Within r²SCAN, Li60BiTa11O60 [C2/m] is found to have a volume of 9.8 Å³ per atom.

The (111) facet of cubic Ni3Ga [Pm-3m] (sites: 1) was studied in RPA, on RPBE's structures, where its adsorption energy of H in the RPA equals -0.58 eV.